Calculated properties

r²SCAN predicts that monoclinic SrIrO3 (remark: has imaginary modes; may be too low, without LO-TO splitting) has a max. phonon frequency of 651 1/cm.
r2SCAN+rVV10 gives AgSO4·H2O [P-1] a max. phonon frequency of 3392 1/cm, a maximum ωLO(Γ) of 3392 1/cm, a phonon band center of 728 1/cm, a Debye temp. (from avg. phonon frequency) of 1398 K, a maximum phonon gap width Δω_max of 1627 1/cm and a zero-point energy of 135.5 meV per atom.
r2SCAN+rVV10 predicts that příbramite (copper antimony diselenide) [Pnma] has a max. phonon frequency of 225 1/cm, a phonon band center of 128 1/cm, a Debye temp. (from avg. phonon frequency) of 246 K, a maximum phonon gap width Δω_max of 0 1/cm, a zero-point energy of 23.8 meV per atom and a constant-volume specific heat (Cv, 298 K) of 0.280 J/g·K.
r²SCAN predicts that LaZnBiO [P4/nmm] (remark: may be too low, without LO-TO splitting) has a max. phonon frequency of 472 1/cm.
r²SCAN predicts that CaVOS2 [C2/m] has a max. phonon frequency of 712 1/cm, a phonon band center of 251 1/cm, a Debye temp. (from avg. phonon frequency) of 481 K, a maximum phonon gap width Δω_max of 166 1/cm, a zero-point energy of 46.6 meV per atom and a constant-volume specific heat (Cv, 298 K) of 0.634 J/g·K.
r²SCAN gives BeGeN2 [I-42d] a max. phonon frequency of 924 1/cm, a maximum ωLO(Γ) of 924 1/cm, a phonon band center of 545 1/cm, a Debye temp. (from avg. phonon frequency) of 1046 K, a maximum phonon gap width Δω_max of 74 1/cm and a zero-point energy of 101.4 meV per atom.
r²SCAN gives Cu2AuPS4 [I-42m] (remark: has imaginary modes) a max. phonon frequency of 488 1/cm and a maximum ωLO(Γ) of 485 1/cm.
r²SCAN predicts that YRh2PtB [P4/mmm] has a max. phonon frequency of 725 1/cm, a phonon band center of 217 1/cm, a Debye temp. (from avg. phonon frequency) of 415 K, a maximum phonon gap width Δω_max of 183 1/cm, a zero-point energy of 40.3 meV per atom and a constant-volume specific heat (Cv, 298 K) of 0.220 J/g·K.
r²SCAN gives Nb2Se [C2/m] a max. phonon frequency of 259 1/cm, a phonon band center of 172 1/cm, a Debye temp. (from avg. phonon frequency) of 330 K, a maximum phonon gap width Δω_max of 0 1/cm, a zero-point energy of 32.0 meV per atom and a constant-volume specific heat (Cv, 298 K) of 0.266 J/g·K.
r²SCAN predicts that Co5GaS8 [F-43m] (remark: has imaginary modes; may be too low, without LO-TO splitting) has a max. phonon frequency of 417 1/cm.
r²SCAN predicts that Na3BiO3 [I-43m] has a max. phonon frequency of 635 1/cm, a phonon band center of 253 1/cm, a Debye temp. (from avg. phonon frequency) of 486 K, a maximum phonon gap width Δω_max of 174 1/cm, a zero-point energy of 47.1 meV per atom and a constant-volume specific heat (Cv, 298 K) of 0.463 J/g·K.
r2SCAN+rVV10 gives C3H4LiN7O [P-1] a max. phonon frequency of 3253 1/cm, a maximum ωLO(Γ) of 3253 1/cm, a phonon band center of 961 1/cm, a Debye temp. (from avg. phonon frequency) of 1844 K, a maximum phonon gap width Δω_max of 1382 1/cm and a zero-point energy of 178.7 meV per atom.
r2SCAN+rVV10 predicts that La2ZrSe5 [Pnma] has a max. phonon frequency of 249 1/cm, a maximum ωLO(Γ) of 249 1/cm, a phonon band center of 135 1/cm, a Debye temp. (from avg. phonon frequency) of 260 K, a maximum phonon gap width Δω_max of 0 1/cm and a zero-point energy of 25.2 meV per atom.
r2SCAN+rVV10 gives Cu2CdSnTeSe3 [Cm] (remark: may be too low, without LO-TO splitting) a max. phonon frequency of 232 1/cm.
r²SCAN predicts that CdIn2GeN4 [I-42m] has a max. phonon frequency of 725 1/cm, a maximum ωLO(Γ) of 713 1/cm, a phonon band center of 357 1/cm, a Debye temp. (from avg. phonon frequency) of 685 K, a maximum phonon gap width Δω_max of 101 1/cm and a zero-point energy of 66.4 meV per atom.
r²SCAN predicts that spinel Y2MgS4 [Fd-3m] has a max. phonon frequency of 370 1/cm, a maximum ωLO(Γ) of 370 1/cm, a phonon band center of 206 1/cm, a Debye temp. (from avg. phonon frequency) of 396 K, a maximum phonon gap width Δω_max of 19 1/cm and a zero-point energy of 38.4 meV per atom.
r²SCAN gives SrSbAsO6 [P312] a max. phonon frequency of 728 1/cm, a maximum ωLO(Γ) of 728 1/cm, a phonon band center of 398 1/cm, a Debye temp. (from avg. phonon frequency) of 763 K, a maximum phonon gap width Δω_max of 46 1/cm and a zero-point energy of 74.0 meV per atom.
r2SCAN+U gives Ba2NdMoO6 [P-1] a max. phonon frequency of 779 1/cm, a phonon band center of 268 1/cm, a Debye temp. (from avg. phonon frequency) of 514 K, a maximum phonon gap width Δω_max of 64 1/cm, a zero-point energy of 49.8 meV per atom and a constant-volume specific heat (Cv, 298 K) of 0.344 J/g·K.
r2SCAN+rVV10 gives GaSe2 [P-1] a max. phonon frequency of 321 1/cm, a phonon band center of 153 1/cm, a Debye temp. (from avg. phonon frequency) of 294 K, a maximum phonon gap width Δω_max of 23 1/cm, a zero-point energy of 28.5 meV per atom and a constant-volume specific heat (Cv, 298 K) of 0.310 J/g·K.
r²SCAN gives FeIr3 [Pm-3m] a max. phonon frequency of 231 1/cm, a phonon band center of 147 1/cm, a Debye temp. (from avg. phonon frequency) of 283 K, a maximum phonon gap width Δω_max of 0 1/cm, a zero-point energy of 27.4 meV per atom and a constant-volume specific heat (Cv, 298 K) of 0.151 J/g·K.
r²SCAN gives La6O8Se [R-3] a max. phonon frequency of 524 1/cm, a maximum ωLO(Γ) of 523 1/cm, a phonon band center of 236 1/cm, a Debye temp. (from avg. phonon frequency) of 452 K, a maximum phonon gap width Δω_max of 7 1/cm and a zero-point energy of 43.8 meV per atom.
r²SCAN predicts that Tb2GeB2O8 [Pbcn] has a max. phonon frequency of 1154 1/cm, a phonon band center of 495 1/cm, a Debye temp. (from avg. phonon frequency) of 950 K, a maximum phonon gap width Δω_max of 34 1/cm, a zero-point energy of 92.1 meV per atom and a constant-volume specific heat (Cv, 298 K) of 0.382 J/g·K.
r²SCAN gives Tl2Pt(CN)4 [P21/c] a max. phonon frequency of 2210 1/cm, a phonon band center of 467 1/cm, a Debye temp. (from avg. phonon frequency) of 896 K, a maximum phonon gap width Δω_max of 1638 1/cm, a zero-point energy of 86.9 meV per atom and a constant-volume specific heat (Cv, 298 K) of 0.294 J/g·K.
r2SCAN+U+rVV10 predicts that CdMn3Br8 [R-3m] has a max. phonon frequency of 226 1/cm, a maximum ωLO(Γ) of 222 1/cm, a phonon band center of 116 1/cm, a Debye temp. (from avg. phonon frequency) of 223 K, a maximum phonon gap width Δω_max of 7 1/cm and a zero-point energy of 21.6 meV per atom.